Calculated properties

formula	case	method	remark	binding energy to the surface (negative if bound) [eV]
CHF$_3$ adsorbed on α-cristobalite SiO$_2$(101) with 2.4 –OSi(CH3)3 and 2.4 –OH per nm²	coverage 0.61 per nm², intact	rev-vdW-DF2//r2SCAN+rVV10	not checked against measurements; one of several forms of this termination	-0.28